Bi₃InTe₆(1 1 0) surface in Cmc2₁, 9.6 Å slab by HSE06 → surface energy γ -0.04 J m-2
Fe₆CoPt₂Ni(1 1 0) surface in P4mm, 7.7 Å slab by r2SCAN+rVV10 → density of states within about 0.2 eV of the Fermi energy 0.622 states/eV per atom, spin polarization around the Fermi energy -56.20 %, maximum atom-resolved spin moment 3.424 μ_B
Cu2Bi5O12 in C2/m, neutral O vacancy (next to 1 Bi and 2 Cu), 38-atom cell by LDA → density of states within about 0.4 eV of the Fermi energy 0.382 states/eV per atom, total spin moment per cell 0.000 μ_B, maximum atom-resolved spin moment 0.000 μ_B
antifluorite Mg₂C, point defect Pb_Mg, site fraction 1/32 by DD-PBE0 (remark: doubtful: the moment doesn't fit the electron count, so bands are partly filled on this k-mesh) → computed largest spacing between adjacent energy levels near the Fermi level 0.470 eV, computed electronic gap between occupied and empty levels 0.000 eV, total spin moment per cell 0.750 μ_B, maximum atom-resolved spin moment 0.113 μ_B
Y₄Sn₃ in I4̄3d, point defect Sn_Y×, yttrium-rich, 28 atoms/cell by BEEF-vdW (remark: doubtful: it includes the strain energy of another functional's geometry) → E_form 3.48 eV
Sc₅Co₄Cu(1 0 1) surface in P4/mmm, 12.0 Å slab by r2SCAN → average distance from each atom to its closest neighbor 2.603 angstrom, film thickness (nucleus to nucleus) 11.19 angstrom, min. internuclear distance 2.445 angstrom
rutile SnO₂ in P4₂/mnm, point defect P_O, x_P = 3.12% by PBEsol (remark: doubtful) → computed largest spacing between adjacent energy levels near the Fermi level 0.329 eV; vs observed: undoped SnO2 (P42/mnm): band gap 3.6 eV (0 K)
CaY₂Ru, slab model of the (110) surface, around 10 Å in thickness, indices relative to the ordered structure's axes, outermost Ca exchanged for Mg by rev-vdW-DF2 → density of states within about 0.2 eV of the Fermi energy 0.891 states/eV per atom
HfIn2 in Cmmm by r2SCAN+SOC → density of states within about 0.2 eV of the Fermi energy 0.342 states/eV per atom
KHBr2 in I4/mcm by r2SCAN → computed band gap 5.22 eV
TiNiCu₂, slab model of the (010) surface, around 8 Å in thickness, indices relative to the ordered structure's axes, outermost Cu exchanged for Ag by HSE06 → density of states within about 0.2 eV of the Fermi energy 0.461 states/eV per atom
Nb₂Co₃Cu(0 1 0) surface in Ama2, 12.3 Å slab by MACE-MPA-0 (machine-learned potential) → surface energy γ 2.19 J m-2
MoNi4 in I4/m, (101) surface, 11.9 Å film by HISS+SOC → WF 4.58 eV
Ti₂VTa₃Ge₃ in Amm2 by rSCAN → density of states within about 0.4 eV of the Fermi energy 0.763 states/eV per atom
V₅Mo(1 0 0) surface in Cmmm, 8.5 Å slab by PET-MAD-S 1.6 (machine-learned potential) → surface energy γ 2.80 J m-2
C38-type MnAlGe, point defect Fe_Al, site fraction 1/8 by HSE06 (remark: doubtful: it includes the strain energy of another functional's geometry) → substitution energy E_sub 0.60 eV
TiNb4Mo5 in P4/mmm by HISS → density of states within about 0.2 eV of the Fermi energy 0.762 states/eV per atom
K₂HF in R3̄m by PBEsol → K_0 22 GPa
CrMoPt6 in P-6m2 by r2SCAN+rVV10 → enthalpy of formation -0.27 eV atom⁻¹
SrCaSi₄(112̄0) surface in P3̄m1, 7.8 Å slab by LDA → density of states within about 0.2 eV of the Fermi energy 0.357 states/eV per atom
Ta₃WMn₂, slab model of the (101) surface, ~12 Å slab cut parallel to {310} of the cubic parent structure, with Fe occupying the outermost Mn sites by PBEsol → average distance from each atom to its closest neighbor 2.586 angstrom, vertical height h between the lowest and highest atoms 10.44 angstrom, d_NN between a substituted site and the rest of the film 2.478 angstrom
PtSTe in C2/m, point defect V_Pt×, 36-atom supercell by HSE06+D3(BJ) → density of states within about 0.4 eV of the Fermi energy 0.147 states/eV per atom
MgZrRh in P4/nmm, point defect In_Mg, site fraction 1/18 by TM (remark: doubtful: it includes the strain energy of another functional's geometry) → substitution energy E_sub -0.32 eV
BaAg₂Al(101̄0) surface in P6₃/mmc, 11.9 Å slab by r2SCAN → WF 2.83 eV
Fe₂CoPdNi₂(1 0 0) surface in C2/m, 3.8 Å slab by PBEsol+DMFT → long-time d-shell moment in the paramagnet (maximum over sites) 2.771 μ_B, instantaneous d-shell moment (maximum over sites) 2.905 μ_B
Au₄InBi in Cmcm by PET-MAD-S 1.6 (machine-learned potential) → K_0 92 GPa
Sc₂Ga₂GeO₈ in C2/m, point defect Sc_Ga×, 26-atom supercell by HSE06 → computed largest spacing between adjacent energy levels near the Fermi level 5.013 eV, computed electronic gap between occupied and empty levels 5.013 eV
LiCdBO3 in P-1, (110) surface, 4.4 Å film by r2SCAN+D3(BJ) → computed band gap 2.99 eV
Zr₆N₅O(0 1 0) surface in C2/m, 14.5 Å slab by r2SCAN → density of states within about 0.2 eV of the Fermi energy 0.458 states/eV per atom
V2WGe6 in C222 by HSE06 → average volume per atom 14.5 A^3/atom
AgCuFe₂O₄ in P6̄m2, point defect Au_Ag, site fraction 1/4 by HSE06 → computed largest spacing between adjacent energy levels near the Fermi level 1.557 eV, computed electronic gap between occupied and empty levels 1.557 eV, total spin moment per cell 40 μ_B, maximum atom-resolved spin moment 4.218 μ_B
PdSe in P4₂/m, point defect C_Se, site fraction 1/16 by PBEsol → substitution energy E_sub 3.64 eV